DFT results

compound & space group & case & method & remark & result \\
\hline
diamond-cubic C Σ3 (110)/(114)[1-10] ATGB & - & - & DFT (PBEsol) & from thin grains and few k-points, so it can be tenths of an eV off; the two grains' band edges are offset, which narrows the gap; may depend on the cell's size & energy of the highest occupied state relative to the bulk valence-band top -0.02 eV; lowest empty level referenced to the bulk CBM -2.34 eV \\
wurtzite AlN(0001) film sandwiched between C-terminated TiC(111) electrodes under short-circuit conditions & - & 8 cation monolayers, single-domain state, abrupt contacts to rs-TiC strained onto the film & LDA on r²SCAN+rVV10 geometries & not checked against measurements & out-of-plane electric field E$_z$ inside the film (negative if antiparallel to P) 13.7 MV/cm \\
Hf in place of one Ru atom 2.1 Å below the Ru(0001) surface & - & - & r²SCAN+rVV10 on rescaled rev-vdW-DF2 geometries & the same calculation in rev-vdW-DF2 missed its lab check on pure metals & ΔE$_{sub}$ (Hf from Hf(s), Ru to Ru(s)) -1.15 eV; E$_{seg}$ (vs. equivalent site 4.2 Å deep, negative when this site is preferred) -0.53 eV \\
SiMe3(NHSiMe3) adsorbed on 4H-SiC(0001), with one OH on each top Si atom & - & adsorbed without dissociation, 0.56/nm² & rev-vdW-DF2//r²SCAN+rVV10 & not checked against measurements; an idealized termination & E$_{ad}$ (negative values indicate attraction to the surface) -0.50 eV \\
a free-standing (011) film of 8 cation layers cut from monoclinic (P21/c) Hf0.5Zr0.5O2 & - & Hf and Zr in alternate planes, with 2 H2O taken up on each face per 38 Å² cell & one-shot HSE06 on r²SCAN+rVV10 orbitals and geometries & not checked against measurements; sensitive to the arrangement of H & ionisation energy minus that of the adsorbate-free film (taken from the bulk valence band edge, mean of both sides) 0.46 eV \\
TiAl$_3$ (titanium trialuminide) & I4/mmm, No. 139 & Au diffusing by the vacancy mechanism, substitutional on the Al site, paired with V_Al & RPBE on r²SCAN geometries & not checked against measurements; activation energies built on it missed their lab check & E$_m$ in the (001) plane 1.26 eV; upper bound on the migration barrier for three-dimensional diffusion 1.78 eV; maximum saddle-point energy of the dopant-moving jumps, with the lowest dopant–vacancy pair as zero 1.26 eV \\
atomic F adsorbed on Si-terminated hexagonal MoSi2(10-11) & - & - & detailed balance with unit sticking on optB88-vdW//rev-vdW-DF2 & the same calculation in rev-vdW-DF2 missed its lab check on binding energies & common logarithm of the desorption rate coefficient k$_{des}$ in s⁻¹ at 200 °C -39.3; common logarithm of the desorption rate coefficient k$_{des}$ in s⁻¹ at 300 °C -29.9; common logarithm of the desorption rate coefficient k$_{des}$ in s⁻¹ at 400 °C -23.3 \\
AlN with dual cation substitution by Mg (4.17%) and Sn (4.17%) in the layered-hexagonal (h-BN-type) phase, layers held planar & - & zero pressure, one Al$_{44}$Mg$_2$Sn$_2$N$_{48}$ SQS & DFT (PBEsol) & not checked against measurements & ΔE relative to wurtzite 192.1 meV per formula unit \\
Mo(110) (clean surface) & - & reaction C2H5S* → C2H5* + S* at a full inhibitor layer of diethyl sulfide (bound by Et2S → C2H5S* + C2H5*; 2.6 per nm²), 1.54 nm² supercell & transition-state theory on r²SCAN+rVV10 & this method missed its lab check on layers' densities and losses; other bonds change too; the reference surface relaxed to a lower form & Arrhenius activation energy in the forward direction at 250 °C 0.52 eV; common logarithm of the preexponential factor (in s⁻¹) of the forward rate constant at 250 °C 13.4; base-10 logarithm of the forward rate constant in s⁻¹ at 250 °C 8.4; log10 of the forward rate per site in s⁻¹ at 250 °C, ignoring the reverse reaction 8.4 \\
TiC (titanium carbide) & Fm-3m, No. 225 & migration of the Si interstitial & optB86b-vdW on r²SCAN geometries & not checked against measurements & migration energy for three-dimensional diffusion 2.58 eV; solution energy at the highest saddle point, relative to bulk Si 7.90 eV \\
MoO$_2$F → MoO$_2$ + F (gas phase) & - & - & PBE0-D3(BJ)//ωB97X-D3(BJ) & not checked against measurements & bond dissociation energy at 0 K 5.74 eV \\
gas-phase dissociative ionization e⁻ + AsEt3 → AsEt2 + C2H5⁺ + 2 e⁻ & - & - & B2GP-PLYP-D3(BJ)//ωB97X-D3(BJ) & not checked against measurements & thermochemical onset at 0 K 10.68 eV \\